DFT results

ωB97M-V/SMD//B3LYP-D4 predicts that INT2 for Si–Ge bond cleavage in SiH<sub>2</sub>(GeH<sub>3</sub>)-GeH<sub>3</sub> (SiGe cluster model) by aqueous OH⁻ (6 further explicit waters, etchant at 1 mol/L, associative path; at this point: with the bond broken and a new group on the center) has an IAO atomic charge at the Si centre of 0.88 e, an IAO charge on the leaving Ge of -0.34 e and a Si-O WBO (newly formed bond) of 0.74.